Computed values

We ran r²SCAN on Ir4Zn2GaGe (P4/mmm) and found that its G-modulus is 96.3 GPa, its Young's modulus (Y) is 256 GPa, its Poisson's ratio (μ) is 0.33, its crystallographic density Dx is 15.9 g/cc, its bulk modulus under hydrostatic loading is 247 GPa and its elastic anisotropy (universal index) is 0.00.